Computed values

| compound | system | method | remark | thermochemical threshold energy at 0 K [eV] |
|---|---|---|---|---|
| gas-phase electron-impact dissociative ionization TeF₄ + e⁻ → F⁺ + TeF₃ + 2e⁻ | - | PBE0-D3(BJ)//ωB97X-D3(BJ) | not checked against measurements | 21.65 |
| gas-phase dissociative electron attachment e⁻ + Nb(NtBu)(OH) → Nb(NtBu)⁻ + OH | - | B2GP-PLYP-D3(BJ)//ωB97X-D3(BJ) | not checked against measurements; a ground state's spin is unsure; spin-contaminated | 4.13 |
| ion-pair production in the gas phase (e + TiCl₃I → TiCl₃⁺ + I⁻ + e) | - | r²SCAN-D4//ωB97X-D3(BJ) | not checked against measurements | 8.35 |
| ReOF⁺ + F + 2e⁻ channel in electron ionization of gaseous ReOF₂ | - | r²SCAN-D4//ωB97X-D3(BJ) | not checked against measurements | 14.64 |
| gas-phase dissociative ionization e⁻ + MgH(NMe2) → MgH + NMe2⁺ + 2 e⁻ | - | r²SCAN-D4//ωB97X-D3(BJ) | not checked against measurements; a ground state's spin is unsure; the ion is taken intact, though it has a lower isomer | 11.23 |
| gas-phase dissociative electron attachment e⁻ + HfI(NMe2)2 → Hf(NMe2)2⁻ + I | - | B2GP-PLYP-D3(BJ)//ωB97X-D3(BJ) | not checked against measurements; includes a large, rough spin-orbit shift | 3.89 |
| gas-phase dissociative electron attachment e⁻ + PhOMe → C7H7O⁻ (SMILES [CH2]Oc1ccccc1) + H | parent molecule: anisole | ωB97M-V//ωB97X-D3(BJ) | not checked against measurements | 3.58 |
| capture of a free electron by vapor-phase SnCl₂(OH₂) with dissociation to SnCl₂⁻ + H₂O | - | r²SCAN-D4//ωB97X-D3(BJ) | not checked against measurements | -0.97 |
| gas-phase reaction e + GaBr → Br⁺ + Ga + 2e | - | ωB97M-V//ωB97X-D3(BJ) | not checked against measurements | 15.79 |
| gas-phase dissociative ionization e⁻ + SnCl2(NMe2)2 → SnCl2(NMe2)⁺ + NMe2 + 2 e⁻ | - | ωB97M-V//ωB97X-D3(BJ) | not checked against measurements | 10.13 |
| gas-phase ion-pair formation e⁻ + InMe2(CF3) → InMe(CF3)⁺ + CH3⁻ + e⁻ | - | B2GP-PLYP-D3(BJ)//ωB97X-D3(BJ) | not checked against measurements | 9.46 |
| gas-phase dissociative attachment (e + C₂H₅Br → H + CH₂BrCH₂⁻, anion made up of weakly associated fragments) | parent molecule: bromoethane | PBE0-D3(BJ)//ωB97X-D3(BJ) | not checked against measurements | 1.13 |
| gas-phase dissociative ionization e⁻ + ZrMeF3 → ZrF3 + CH3⁺ + 2 e⁻ | - | PBE0-D3(BJ)//ωB97X-D3(BJ) | not checked against measurements | 13.08 |
| gas-phase dissociative electron attachment e⁻ + MoCp2F → MoCpF⁻ + Cp | - | r²SCAN-D4//ωB97X-D3(BJ) | not checked against measurements | 2.84 |
| gas-phase dissociative electron attachment e⁻ + BMeCl2 → BMeCl⁻ + Cl | - | B2GP-PLYP-D3(BJ)//ωB97X-D3(BJ) | not checked against measurements | 4.63 |
| gas-phase dissociative electron attachment e⁻ + BMe2Br → BMeBr + CH3⁻ | - | r²SCAN-D4//ωB97X-D3(BJ) | not checked against measurements | 4.25 |